Calculated properties

- (110)-oriented Hf2Zr2TiN5 surface in I4mm, 4.5 Å thick film: r2SCAN meta-GGA avg. NN distance rNN 2.156 Å, slab thickness between the outermost nuclei 2.400 Å, shortest interatomic distance 2.098 Å
- Y4N2SSe2 in C2/m: GLLB-SC theoretical band-gap energy 3.04 eV